Computed values

As3Sb3Se4Te5, free-standing 2D crystal
functional: LDA
mean NN distance: 2.777 Å
out-of-plane distance between the outermost atoms: 6.823 Å
lattice constant a: 3.976 Å
lattice constant b: 20.75 Å
average distance between As and its 6 nearest neighbours: 2.797 Å

ordered W0.5Mo0.5Se2 (space group No. 59), free-standing 2D crystal, 5 layers
functional: PBE+D3(BJ)
mean NN distance: 2.530 Å
out-of-plane distance between the outermost atoms: 28.93 Å
mean spacing of neighbouring layers: 6.393 Å

Al2CO (space group No. 187), (11-20) face, 6.9 Å film
functional: r²SCAN
mean NN distance: 1.917 Å
extent of the slab's atomic coordinates along the surface normal: 5.535 Å
smallest interatomic separation: 1.869 Å

PbHgTi4C2 (space group No. 187), (11-20) face, 7.8 Å film
functional: PBEsol
mean NN distance: 2.257 Å
extent of the slab's atomic coordinates along the surface normal: 6.972 Å
smallest interatomic separation: 1.978 Å